Task: estimate the r2SCAN+rVV10 result for the added Ir atom (originally bonded to 3 Ir) carrying 3 acac on Ir(111) surface with an adatom (1.59 nm² cell) (remark: a state may be metastable).
Answer: Bader charge on Ir 1.02 e, total ligand charge from Bader analysis -2.05 e, Δz(Ir), outward positive 0.53 angstrom, shortest bond length between the Ir atom and the surface 2.56 angstrom and number of bonds anchoring the iridium atom to the surface that remain 1